Calculated properties

Crystal  Symmetry  System  Theory  Remark  Result
TaZrCN  P4/mmm  -  PBEsol  -  density of states N(E) averaged over approximately E$_F$ ± 0.4 eV 0.323 states/eV per atom
W$_2$SiGe  Pmm2  -  PBEsol  -  density of states N(E) averaged over approximately E$_F$ ± 0.4 eV 0.363 states/eV per atom
WMoN$_2$  P$\bar{6}$m2  2 + 2 superlattice  PBE  -  density of states N(E) averaged over approximately E$_F$ ± 0.4 eV 0.463 states/eV per atom
Ge$_4$S$_4$Se$_3$Te  P3m1  -  revPBE+D3(BJ)  -  density of states N(E) averaged over approximately E$_F$ ± 0.4 eV 0.290 states/eV per atom
ZrHfN$_2$  C2/m  -  optB86b-vdW  -  density of states N(E) averaged over approximately E$_F$ ± 0.4 eV 0.320 states/eV per atom
RuTiSr$_2$O$_6$  P4/mmm  -  PBEsol  doubtful  density of states N(E) averaged over approximately E$_F$ ± 0.4 eV 0.348 states/eV per atom; largest on-site spin moment 0.001 μ_B
NiCoSi$_4$  P4/mmm  1 + 1 superlattice  PBEsol  -  density of states N(E) averaged over approximately E$_F$ ± 0.4 eV 0.186 states/eV per atom
CdB  P63/mmc  -  PBE  doubtful  density of states N(E) averaged over approximately E$_F$ ± 0.4 eV 0.278 states/eV per atom
PtMnTeSe  Pma2  2 + 2 superlattice  PBEsol  -  density of states N(E) averaged over approximately E$_F$ ± 0.4 eV 0.680 states/eV per atom; spin polarization P close to the Fermi level -14.33 %; largest on-site spin moment 3.277 μ_B
MnP-type PdSi  Pnma  -  PBEsol  -  density of states N(E) averaged over approximately E$_F$ ± 0.4 eV 0.261 states/eV per atom
HfTiPdZn  P4/mmm  4 + 4 superlattice  PBEsol  -  density of states N(E) averaged over approximately E$_F$ ± 0.4 eV 0.948 states/eV per atom
Ca$_2$N  R$\bar{3}$m  -  PBEsol  -  density of states N(E) averaged over approximately E$_F$ ± 0.4 eV 0.309 states/eV per atom
WAl5  P6322  -  PBE  -  density of states N(E) averaged over approximately E$_F$ ± 0.4 eV 0.174 states/eV per atom
CrWN$_2$  Pmma  -  PBE  doubtful  density of states N(E) averaged over approximately E$_F$ ± 0.4 eV 0.617 states/eV per atom
SnPdAuAg  Pmn2$_1$  -  AM05  -  density of states N(E) averaged over approximately E$_F$ ± 0.4 eV 0.371 states/eV per atom
Nb$_2$Zr$_2$TaHfN$_6$  P3m1  1 + 1 superlattice  PBE  -  density of states N(E) averaged over approximately E$_F$ ± 0.4 eV 0.388 states/eV per atom